crystal & space group & system & theory & result \\
\hline
MnFe$_2$Co$_4$Ni$_5$ & Pmmm & at 12 GPa & PBEsol & longest Ni bond length in the first coordination shell 2.431 Å; ΔV/V$_0$ -4.996 % \\
Nb$_2$CS MAX phase & - & - & PBE & density of electronic states g(E) within roughly 0.2 eV on either side of the Fermi level 0.409 states/eV per atom \\